{"formula": "Ga5V4O16(PO4)·H2O", "sg": "P1", "xc": "HSEsol", "density [g/cm³]": 2.78, "energy above competing phases [meV/atom]": 24}
{"formula": "SnIrSb", "sg": "F-43m", "xc": "r2SCAN", "density [g/cm³]": 10.96, "energy above competing phases [meV/atom]": 136, "cohesive energy [eV/atom]": 4.54, "states at Fermi level [per eV per atom]": 0.45}
{"formula": "GaFe4B4", "sg": "Immm", "xc": "r2SCAN", "density [g/cm³]": 7.15, "energy above competing phases [meV/atom]": 45, "cohesive energy [eV/atom]": 5.33, "states at Fermi level [per eV per atom]": 0.40}
{"formula": "BiHgLa", "sg": "P4/nmm", "xc": "optB86b-vdW", "density [g/cm³]": 9.82, "energy above competing phases [meV/atom]": 68, "states at Fermi level [per eV per atom]": 0.32}
{"formula": "rhombohedral Sb2Se3", "case": "no spin", "experiment": "Sb2Se3 (Pnma): cohesive energy = 2.82 eV per atom (heats of formation); Sb2Se3 (orthorhombic, Pnma): density = 5.81 g/cm³", "xc": "r2SCAN+rVV10", "density [g/cm³]": 5.86, "cohesive energy [eV/atom]": 2.99}
{"formula": "NdAgCl4", "sg": "C2/c", "xc": "r2SCAN+rVV10", "density [g/cm³]": 4.29}
{"formula": "MoTeSe", "sg": "C2/m", "xc": "r2SCAN+rVV10", "density [g/cm³]": 7.07, "energy above competing phases [meV/atom]": 22, "cohesive energy [eV/atom]": 4.24, "states at Fermi level [per eV per atom]": 0.25}
{"formula": "MgHgO2", "sg": "R-3m", "xc": "r2SCAN", "density [g/cm³]": 8.00, "energy above competing phases [meV/atom]": -2, "cohesive energy [eV/atom]": 3.65}
{"formula": "Pb2W5Ta6", "sg": "I4/mmm", "xc": "r2SCAN", "density [g/cm³]": 16.21, "cohesive energy [eV/atom]": 7.14, "states at Fermi level [per eV per atom]": 0.787}
{"formula": "W3TeSe5", "sg": "P-62m", "xc": "r2SCAN+rVV10", "density [g/cm³]": 9.19, "energy above competing phases [meV/atom]": 15, "cohesive energy [eV/atom]": 5.09}
{"formula": "Ir2SnSb2", "sg": "P63/mmc", "xc": "r2SCAN", "density [g/cm³]": 11.80, "energy above competing phases [meV/atom]": 145, "cohesive energy [eV/atom]": 4.71, "states at Fermi level [per eV per atom]": 0.38}
{"formula": "Cs2SiSe3", "sg": "C2/m", "xc": "r2SCAN+rVV10", "density [g/cm³]": 4.06, "energy above competing phases [meV/atom]": -34, "cohesive energy [eV/atom]": 3.60}
{"formula": "Ti9K4Sb6Te6", "sg": "R-3m", "xc": "r2SCAN+rVV10", "density [g/cm³]": 5.14, "energy above competing phases [meV/atom]": 80, "cohesive energy [eV/atom]": 3.95, "states at Fermi level [per eV per atom]": 0.37}
{"formula": "Th2N2Te", "sg": "P4_2/nmc", "experiment": "Th2N2Te (U2N2Sb type, I4/mmm): density = 9.44 g/cm³ (X-ray density, X-ray diffraction)", "xc": "r2SCAN", "density [g/cm³]": 7.98, "energy above competing phases [meV/atom]": 133, "cohesive energy [eV/atom]": 6.68}
{"formula": "Rh2PtS4", "sg": "C2/m", "xc": "r2SCAN+rVV10", "density [g/cm³]": 7.69, "energy above competing phases [meV/atom]": 113, "cohesive energy [eV/atom]": 4.79, "states at Fermi level [per eV per atom]": 0.28}
{"formula": "W4V2O17", "sg": "P1", "xc": "r2SCAN", "density [g/cm³]": 5.62, "energy above competing phases [meV/atom]": 27, "cohesive energy [eV/atom]": 6.23}
{"formula": "Sn2TeSe3", "sg": "R-3m", "xc": "r2SCAN+rVV10", "density [g/cm³]": 5.87, "energy above competing phases [meV/atom]": 33, "cohesive energy [eV/atom]": 3.24}
{"formula": "Cu4Te2BrCl", "sg": "I-42m", "xc": "r2SCAN", "density [g/cm³]": 5.63, "energy above competing phases [meV/atom]": 33, "cohesive energy [eV/atom]": 3.11, "states at Fermi level [per eV per atom]": 0.30}
{"formula": "GaPtMg2", "sg": "F-43m", "xc": "r2SCAN", "density [g/cm³]": 8.11, "energy above competing phases [meV/atom]": 177, "cohesive energy [eV/atom]": 3.52, "states at Fermi level [per eV per atom]": 0.25}
{"formula": "AlTlO2", "sg": "R32", "xc": "r2SCAN", "density [g/cm³]": 7.36, "energy above competing phases [meV/atom]": -13, "cohesive energy [eV/atom]": 5.17}
{"formula": "NaCd3O4", "sg": "Cmmm", "xc": "r2SCAN", "density [g/cm³]": 6.92, "energy above competing phases [meV/atom]": 47, "cohesive energy [eV/atom]": 3.15, "states at Fermi level [per eV per atom]": 0.51}
{"formula": "Sc2AsS", "sg": "P6_3/mmc", "xc": "r2SCAN", "density [g/cm³]": 4.24, "energy above competing phases [meV/atom]": 37, "cohesive energy [eV/atom]": 5.31, "states at Fermi level [per eV per atom]": 0.55}
{"formula": "GdBa2O3I", "sg": "P4/nmm", "xc": "r2SCAN+rVV10", "density [g/cm³]": 6.25, "energy above competing phases [meV/atom]": 27, "cohesive energy [eV/atom]": 5.73}
{"formula": "Na2PtCuSn2", "sg": "Cccm", "xc": "r2SCAN", "density [g/cm³]": 7.36, "energy above competing phases [meV/atom]": 31, "cohesive energy [eV/atom]": 3.37, "states at Fermi level [per eV per atom]": 0.27}
{"formula": "WNb2Si2", "sg": "P4/mbm", "xc": "r2SCAN", "density [g/cm³]": 9.26, "energy above competing phases [meV/atom]": 26, "cohesive energy [eV/atom]": 6.56, "states at Fermi level [per eV per atom]": 0.51}
{"formula": "In2BeSiS4", "sg": "P-1", "xc": "r2SCAN", "density [g/cm³]": 3.43, "cohesive energy [eV/atom]": 3.85}
{"formula": "Ti15InTl2O12Te6", "sg": "P4/mmm", "xc": "r2SCAN", "density [g/cm³]": 5.94, "energy above competing phases [meV/atom]": 44, "cohesive energy [eV/atom]": 5.51, "states at Fermi level [per eV per atom]": 0.52}
{"formula": "VScO4", "sg": "P2/c", "experiment": "VScO4 (I41/amd): density = 3600 kg/m³, or 3.6 g/cm³", "xc": "r2SCAN+rVV10", "density [g/cm³]": 4.38, "energy above competing phases [meV/atom]": 38, "cohesive energy [eV/atom]": 6.55}
{"formula": "AlRh2Ni2NaRbSi3", "sg": "P4mm", "xc": "r2SCAN+rVV10", "density [g/cm³]": 4.98, "cohesive energy [eV/atom]": 4.61, "states at Fermi level [per eV per atom]": 0.452}
{"formula": "BiPb3Te4", "sg": "Pm-3m", "xc": "r2SCAN+rVV10", "density [g/cm³]": 8.17, "energy above competing phases [meV/atom]": 55, "cohesive energy [eV/atom]": 3.10, "states at Fermi level [per eV per atom]": 0.39}
{"formula": "Ga5O8H", "sg": "P6_3mc", "xc": "r2SCAN", "density [g/cm³]": 5.96, "energy above competing phases [meV/atom]": 10, "cohesive energy [eV/atom]": 4.78}
{"formula": "Nb3Si5As", "sg": "C2", "xc": "r2SCAN+rVV10", "density [g/cm³]": 6.19, "energy above competing phases [meV/atom]": 80, "cohesive energy [eV/atom]": 5.79, "states at Fermi level [per eV per atom]": 0.27}